First-principles data

Formula & Case & Theory & Remark & ΔG‡(80 °C, largest rise from reactants or any earlier minimum) [kJ mol⁻¹] & Decadic logarithm of the Eyring–Polanyi rate per bond in s⁻¹ at 80 °C with etchant at 1 mol dm⁻³ \\
\hline
Ge-H cleavage, GeH$_{2}$(SiH$_{3}$)-H cluster for SiGe, water assisted by NH$_{3}$, aqueous & direct reaction in 1 M etchant without forming an adduct, 3 extra explicit solvent waters & ωB97M-V/SMD//B3LYP-D4 & this method missed its lab check; the change with temperature is unreliable; ωB97M-V's barriers for Ge and SiGe are far above those from measured etch rates & 155.5 & -10.1 \\
the aqueous cleavage of the Ge-Si bond of GeH2(SiH3)-SiH3 (a cluster model of SiGe) by F⁻ & no further explicit waters, etchant at 1 mol/L, direct path with no adduct & ωB97M-V/SMD//B3LYP-D4 & this method missed its lab check; the change with temperature is unreliable; rough, as its top isn't a saddle; with so few waters the barrier may be far off; ωB97M-V's barriers for Ge and SiGe are far above those from measured etch rates & 98.4 & -1.7 \\